1. gas-phase reaction SEt2 → SEt + Et: ωB97M-V//PBE0-D3(BJ) (remark: not checked against measurements) BDE at 298 K 302.5 kJ mol⁻¹, Gibbs free energy of reaction at 298 K and 1 bar 244 kJ mol⁻¹, Gibbs free energy of reaction at 500 K and 1 bar 204 kJ mol⁻¹, Gibbs free energy of reaction at 700 K and 1 bar 163 kJ mol⁻¹
2. hydroxylated monoclinic ZrO2(-111) with 4.5 bridging OH nm⁻², reaction O-H* + HfCl4 → O-HfCl3* + HCl at a full inhibitor layer of bis(dimethylamino)dimethylsilane (bound by SiMe2(NMe2)2 + H* → SiC4H12N* + C2H7N; 2.3 per nm²), 1.33 nm² slab cell, gas phase at 10 Pa: transition-state theory on optB88-vdW//r2SCAN+rVV10 (remark: not checked against measurements; a higher saddle may lie on the way; from a constrained structure, not a true saddle; other bonds change too; the reference layer relaxed to a lower form; the true top may be higher; with estimated vibrations) lg(r_net / s⁻¹) per site, competing pathways excluded, T = 150 °C -28.9, lg(r_net / s⁻¹) per site, competing pathways excluded, T = 250 °C -23.5, lg(r_net / s⁻¹) per site, competing pathways excluded, T = 350 °C -19.7
3. hexagonal ZnO (zinc oxide) (P6_3mc), intrinsic I1 fault on the (0001) plane: LDA on r2SCAN geometries (remark: not checked against measurements) fault energy per unit area 25.6 mJ/m²
4. reaction cyclo[CH2CH2CH2CHCHCH]* → chd* + H* on Si-terminated TiSi(210) (axes b < c < a), chd: 1,3-cyclohexadiene: harmonic transition-state theory on RPBE//rev-vdW-DF2 base-10 logarithm of the forward reaction rate constant in s⁻¹ at 200 °C 3.4, base-10 logarithm of the forward reaction rate constant in s⁻¹ at 300 °C 5.0, base-10 logarithm of the forward reaction rate constant in s⁻¹ at 400 °C 6.1, log10 of the reverse rate constant in s⁻¹ at 300 °C, per site at unit coverages 8.3
5. InGaZnO4 in the amorphous state, O atom (bonded to 2 In, 1 Ga and 1 Zn; 2.92 Å from the defect) at interstitial H (charge -1; as a hydroxyl; nearest metals Zn at 2.4 Å, Zn at 2.5 Å, In at 2.6 Å, Zn at 3.0 Å and Ga at 3.4 Å): LAK on r2SCAN geometries (remark: such values missed their lab check; a learned potential made the glass; metals trap two of the electrons, and in HSE06 such forms are almost never as stable as charge +1; the sign means little, as η is near 1) ¹⁷O quadrupole coupling constant (C_Q) -2.57 MHz
6. amorphous Si3N4 surface with 4.3 NH2 nm⁻² and 4.3 NH nm⁻², reaction RuO4 → RuO4* (in which the surface's Si-N bond parts) at a full inhibitor layer of methanesulfonic acid (bound by MeSO3H + NH2* → CH3SO3* + NH3; 3.4 per nm²), 1.16 nm² of surface per supercell: HSE06-D3(BJ)//r2SCAN+rVV10 (remark: not checked against measurements; a structure isn't fully relaxed; from a constrained structure, not a true saddle; its edge-sharing tetrahedra may be unusually reactive; its electronic state is in doubt; one patch of a glass that a learned potential made; other bonds change too; the slab has a lower form) ETS relative to the separated reactants 3.80 eV, activation barrier from the adsorbed state 4.40 eV, ΔETS, inhibited minus uninhibited surface, each at its best site 3.25 eV
7. ZrN (Fm-3m), H migration by the interstitial mechanism, no tunneling: RPBE + harmonic transition-state theory on rescaled r2SCAN geometries and vibrations (remark: not checked against measurements) log10 of the diffusion coefficient in m²/s at 100 °C -22.0, log10 of the diffusion coefficient in m²/s at 400 °C -14.6, log10 of the diffusion coefficient in m²/s at 800 °C -11.2, diffusion activation energy Q (from the slope of the Arrhenius plot at 400 °C) 1.23 eV, common logarithm of the diffusion frequency factor D₀ in m²/s at 400 °C -5.4
8. the gas-phase dissociative ionization e⁻ + SiF2(NEtMe) → SiF(NEtMe)⁺ + F + 2 e⁻: PBE0-D3(BJ)//ωB97X-D3(BJ) (remark: not checked against measurements) thermochemical threshold at 0 K 13.04 eV
9. α-arsenic telluride, substitutional Hf on the As site, Wyckoff position 4i, 6-fold coordinated by Te at 2.87 Å on average, Δμi = 0 for all elements (elemental references): r2SCAN+rVV10 with HSE06 band edges (remark: not checked against measurements) defect formation energy with EF halfway between the VBM and CBM -2.49 eV, favoured charge state with the Fermi energy at the middle of the band gap 1 e
10. gas-phase dissociation InCpMe → InMe + Cp: ωB97M-V//ωB97X-D3(BJ) (remark: not checked against measurements) energy required to break the bond at T = 0 K 1.15 eV
11. the reaction CHCHCH* → C2H2* + CH* on Si-terminated IrSi(011) (axes b < a < c): harmonic transition-state theory on optB88-vdW//rev-vdW-DF2 (remark: the same calculation in rev-vdW-DF2 missed its lab check on barriers) base-10 logarithm of the forward reaction rate constant in s⁻¹ at 200 °C -6.9, base-10 logarithm of the forward reaction rate constant in s⁻¹ at 300 °C -3.5, base-10 logarithm of the forward reaction rate constant in s⁻¹ at 400 °C -1.0, log10 of the reverse rate constant in s⁻¹ at 300 °C, per site at unit coverages 7.2
12. gas-phase reaction Zr(NMe2)3(O2CH) → ZrH(NMe2)3 + CO2: ωB97M-V//PBE0-D3(BJ) (remark: not checked against measurements; the saddle lies below the separated products) ΔH‡ (298 K), one step 181.6 kJ mol⁻¹, ΔG^‡ for one step at 298 K, 1 bar 182 kJ mol⁻¹, ΔG^‡ for one step at 500 K, 1 bar 182 kJ mol⁻¹, ΔG^‡ for one step at 700 K, 1 bar 182 kJ mol⁻¹
13. single Mo adatom on the Pd(100) surface: RPBE (remark: the same calculation in r2SCAN+rVV10 missed its lab check on barriers; the adatom is metastable, as it's lower once it enters or rearranges the surface; the program warned about an electronic state; functionals disagree on its spin; the slab's magnetism may be an artefact) surface migration energy by the hopping mechanism, easiest direction 1.541 eV, E_exch, barrier for swapping with a top-layer atom 0.033 eV
14. pristine (111) facet of Ir, ordered monolayer of the thiol C8H18S (R-SH → RS* + ½ H2, R = octyl), areal density 4.49 nm⁻², 2-molecule supercell: optB88-vdW on rev-vdW-DF2 geometries (remark: not checked against measurements; a thicker slab probably binds a little more strongly) reaction energy per molecule relative to the uncoated surface and gas-phase molecules (negative = favorable) -2.52 eV
15. gas-phase dissociative electron attachment e⁻ + Al(nPr)Cl2 → AlCl2 + nPr⁻: r2SCAN-D4//ωB97X-D3(BJ) (remark: not checked against measurements) thermochemical threshold at 0 K 3.28 eV
16. CpCo(CO)2/purge/Al(CH3)2Cl/purge/H2/purge cycle for thermal CoAl ALD on the Al/Co-terminated CoAl(110) substrate, doses: 10 Pa for 2 s then 100 Pa for 10 s then 100 Pa for 10 s, with 5 s purges: a mean-field microkinetic model on r2SCAN+rVV10//rev-vdW-DF2 (worse than guessing on published processes) (remark: this model missed its lab check; the model has no sink for the precursor's carbon, so any that stays limits growth; the slab's lower magnetic state isn't used; no growth of CoAl, with solid Al2O3 favoured; that may be false, as this functional puts deposition too far uphill; not yet steady) net Al gain per ALD cycle at a substrate temperature of 100 °C 0.025 atoms/nm², net Co gain per ALD cycle at a substrate temperature of 100 °C 0.00 atoms/nm²
17. surface reaction CHNH_ads → CH_ads + NH_ads at the Ni/Si-terminated (111) surface of NiSi: rev-vdW-DF2 (remark: not checked against measurements) reaction energy for separately adsorbed reactants and products -0.38 eV
18. PtCl2(CO)2 + SiH2Cl2 → PtHCl(CO)2 + SiHCl3 (gas-phase ligand exchange): transition-state theory with Eckart tunneling on ωB97M-V//ωB97X-D3(BJ) (remark: not checked against measurements) log10 per-collision reaction probability (HPL, 100 °C) -20.5, log10 per-collision reaction probability (HPL, 200 °C) -17.4, log10 per-collision reaction probability (HPL, 300 °C) -15.4, log10 per-collision reaction probability (HPL, 400 °C) -14.0
19. H-terminated Si0.5Ge0.5(100)-(2×1) with one H per dimer atom, etch step (*Si)SiF3 + HF(g) → *SiH + SiF4(g) (HF breaking the last Si-Si back bond; once the site has reacted with 2 HF), at the Si initially coordinated to three F (1.58, 1.59, 1.59 Å) and one Si (2.33 Å), cleavage of its 2.33 Å bond, 1.22 nm² surface cell: r2SCAN+rVV10 (remark: one random arrangement of the alloy) ΔZPE‡ (relative to the adsorbed state) -0.13 eV, ΔZPE (separated reactants → TS) -0.06 eV, zero-point energy term in the adsorption energy of the pre-reaction complex 0.06 eV
20. hexagonal La2O3 (P-3m1), Ti on La's site, charge +1: r2SCAN average partial charge from Bader analysis of 4 oxygen atoms 1.8 Å away from the defect center -1.29 e, average partial charge from Bader analysis of 3 lanthanum atoms 3.4 Å away from the defect center 2.09 e, average partial charge from Bader analysis of 3 oxygen atoms 3.5 Å away from the defect center -1.41 e, average partial charge from Bader analysis of 5 lanthanum atoms 4.0 Å away from the defect center 2.11 e
21. 3C-SiC (F-43m), Al on C's site, charge +3, 2 unpaired electrons, Al relaxed off the site, like an interstitial beside a vacancy, no free-carrier scattering, 1e20 defects/cm³: HSE06 (partly with r2SCAN force constants) + T-matrix and Boltzmann transport (remark: the same calculation in r2SCAN missed its lab check on dopants that give free carriers; the defect's scattering is probably a little low; leaves out scattering by the defect's spin or reorientation; from a small supercell, whose images affect the defect strongly) average rate of phonon scattering by defects at 2 THz 1.1 ns⁻¹, average rate of phonon scattering by defects at 3 THz 8.3 ns⁻¹, average rate of phonon scattering by defects at 4 THz 64 ns⁻¹, average rate of phonon scattering by defects at 6 THz 280 ns⁻¹, average rate of phonon scattering by defects at 8 THz 210 ns⁻¹, average rate of phonon scattering by defects at 12 THz 180 ns⁻¹
22. gas-phase formation of Al(CH3)2(OOH) and CH4 from Al(CH3)3 and H2O2 by protonolysis: ωB97X-D3(BJ) change in entropy from reactants to products at 298 K and 1 bar -28.8 J/(mol K), ΔZPE_rxn 3.1 kJ mol⁻¹
23. tetragonal BaMgGe (P4/nmm), crystal structure from r2SCAN: r2SCAN + spin-orbit coupling + Boltzmann transport with a constant mean free path (remark: the same calculation in r2SCAN missed its lab check; its Fermi surface is small, so slight doping could change this greatly; the mean Hall coefficient's sign depends on the scattering that is assumed; so anisotropic that a polycrystal's value can lie far from the mean) low-field ordinary Hall constant at 295 K for a field applied along the a direction (positive if hole-like) -20.1 ×10⁻¹⁰ m³/C, ordinary weak-field Hall coefficient at 295 K with the field along the c axis (negative for electron-like carriers) 50.0 ×10⁻¹⁰ m³/C, direction-averaged ordinary low-field Hall coefficient RH at 295 K (negative for electrons) 3.25 ×10⁻¹⁰ m³/C
24. intermediate in the aqueous cleavage of the Ge-Ge bond of Ge(GeH3)(OH)2-GeH3 (a cluster model of germanium) by NH3, 3 further explicit waters, etchant at 1 mol/L, direct path with no adduct; at this point: with the bond broken and a new group on the center: B3LYP-D4/C-PCM length of the Ge–Ge bond to the leaving group 4.373 Å, Ge–N bond distance (new bond) 1.976 Å, angle between the newly formed bond and the leaving-group bond 60 degrees
25. Ru2Al3 (I4/mmm), F migration by the interstitial mechanism: r2SCAN (remark: not checked against measurements; the barrier differs much at the rougher settings that chose the path) migration barrier for 3D diffusion without ZPE correction 2.26 eV, Em (3D diffusion, with ZPE) 2.27 eV
26. B at the Σ19 (116)[1-10] symmetric tilt grain boundary in bcc Mo, one solute atom per 0.61 nm²: r2SCAN (remark: this method missed its lab check) minimum segregation energy over all sites, relative to an interstitial site in bulk Mo (negative if bound) -3.41 eV
27. peroxide defect formed by hole self-trapping (charge state +2) in amorphous In-Ga-Zn-O (In:Ga:Zn = 1:4:1), on atoms within a few Å of an O site at the top of the valence band, originally bonded to Ga at 1.84 Å, Zn at 2.04 Å, Ga at 2.18 Å, In at 2.27 Å: HSE06 (remark: a learned potential made the glass; not checked against measurements, and a related check on crystals missed; a single hole may be bound too weakly; one site in one model; includes a lasting rearrangement of the glass) correlation energy U including structural relaxation -0.27 eV
28. porous low-k organosilicate glass (SiCOH) with two methyl groups per three Si atoms (simulated as Si27C18O45H54), one Cl2 molecule, at one supercell's bottleneck, with a closest Cl–H contact of 2.62 Å and its centre 2.77 Å from the nearest atom of the empty host: r2SCAN on r2SCAN+rVV10 geometries (remark: not checked against measurements; the glass is a bond-switching model; for the intact gas, which may also react with the glass; a lower path may be missing; the top is approximate, as no saddle converged) activation energy of permeability (peak of the lowest-barrier path across the glass, gas-phase reference) -0.07 eV, diffusion barrier (highest point on the lowest-barrier path through the glass, relative to the lowest-energy site) 0.15 eV
29. clean (100)-oriented TiN surface, reaction EtSH → SEt* + H* (by S-H scission, on the surface's metal atoms; EtSH = ethanethiol), 1.16 nm² of surface per supercell: rev-vdW-DF2//r2SCAN+rVV10 (remark: not checked against measurements) reaction energy from the separated reactants to the adsorbed products -0.95 eV
30. perovskite-type SrTiO3/BaTiO3 superlattice with (110) interfaces, repeating sequence of 1 then 3 cation planes, unstressed cell: r2SCAN+rVV10 (remark: not checked against measurements) excess energy over a mechanical mixture of 0.25 perovskite SrTiO3 and 0.75 perovskite BaTiO3 18.7 meV per formula unit
31. the reaction CH3CCHC* → CH2CCHC* + H* on Co/Si-terminated CoSi(100): rev-vdW-DF2 (remark: this method missed its lab check) energy barrier for the surface reaction from the adsorbed initial state 0.79 eV
32. wurtzite AlN co-doped with B (8.33% of cation sites) and Lu (8.33% of cation sites), stress-free, Al40B4Lu4N48 SQS supercell, one configuration: r2SCAN static dielectric tensor component ε11 = ε22 at constant strain (3 ∥ c) 9.08, static dielectric tensor component ε33 at fixed strain 10.59